LaNi2Ga (10-10) [P63/mmc, #194] (3.6 Å thick film) was studied in HSE06 (remark: doubtful: it includes the strain energy of another functional's geometry), where its surface energy equals 1.50 J/m2. Within MACE-MPA-0 (machine-learned potential), NiPt3Pd8Tl4 [I4/mmm] is found to have a formation energy of -0.13 eV/atom. Within r2SCAN+SOC, Hf5Pt3 [P63/mcm, #193] is found to have a density of states within about 0.4 eV of the Fermi level of 0.743 states/eV per atom. Bi substituting for Se (4-fold site) in NaSe2 [I-42d] (1 in 32) was studied in PET-OMAD-S (machine-learned potential), where its substitution energy equals 0.49 eV. Within PBEsol, a (100) surface slab of CaMg2Cu4 (thickness ≈ 8 Å, indices referred to the ordered cell, Ag substituted for the outermost Cu) (remark: doubtful) is found to have a density of states within about 0.2 eV of the Fermi level of 0.307 states/eV per atom. Mg replacing vanadium (Mg_V) in paramontroseite VO2 [Pnma, #62] (1/8 substitution) was studied in PBEsol, where its lattice constant a equals 9.261 Å, its lattice constant b equals 2.839 Å, its lattice constant c equals 4.824 Å, its mean distance from the doped site to its 6 nearest neighbours equals 2.024 Å and its change in volume per atom equals 1.480 %. ZnAs2 (001) [P43212, #96] (9.7 Å thick film) was studied in PBEsol, where its ionization potential equals 4.71 eV. Within PBEsol, Pd2TeSe2S (100) [P21, #4] (18.3 Å thick film) is found to have a surface energy of 0.51 J/m2. A neutral native I interstitial (I_i) in SrI4 [P-1, #2] (I-rich environment, 30 atoms per supercell) was studied in PBEsol, where its formation energy equals 0.62 eV. Within PBEsol, a (001) film of LaRhAl2 (about 11 Å thick (on the ordered crystal's own axes), with Ga for the outermost Al) is found to have a mean distance to the nearest neighbour of 2.583 Å, a height between the outermost atoms of 9.663 Å and a distance from a replaced site to the nearest atom of the rest of the film of 2.526 Å. Within rMS-RPBEl, NaCrSe2 (11-20) [R3m, #160] (3.7 Å thick film) (remark: doubtful: it includes the strain energy of another functional's geometry) is found to have a surface energy of 0.37 J/m2. Nb2VMo (110) [Fm-3m, #225] (11.2 Å thick film) was studied in r2SCAN, where its density of states within about 0.2 eV of the Fermi level equals 1.177 states/eV per atom. Within AM05, LaCoC2 (010) [Cc, #9] (5.4 Å thick film) (remark: doubtful: it includes the strain energy of another functional's geometry) is found to have a surface energy of 1.44 J/m2. Within r2SCAN, Ta replacing Zr (Ta_Zr) in Mg2ZrTiN4 [P2/m, #10] (1/4 substitution) is found to have a lattice constant a of 5.363 Å, a lattice constant b of 3.101 Å, a lattice constant c of 5.356 Å, a mean distance from the doped site to its 6 nearest neighbours of 2.112 Å and a change in volume per atom of -1.300 %. Within HSE06, the (001) surface of PdPS [P213] (14.5 Å film) (remark: doubtful: it includes the strain energy of another functional's geometry) is found to have a surface energy of 0.25 J/m2. Within HSE06, Hf3NbMo2N6 [R3] is found to have a density of states within about 0.4 eV of the Fermi level of 0.210 states/eV per atom.